Computed values

| Compound | Symmetry | Theory | Remark | Top optical phonon [cm⁻¹] |
|---|---|---|---|---|
| Ca4ZnIn | P4/mmm, #123 | PET-MAD-S 1.6 (machine-learned potential) | without LO-TO splitting | 168 |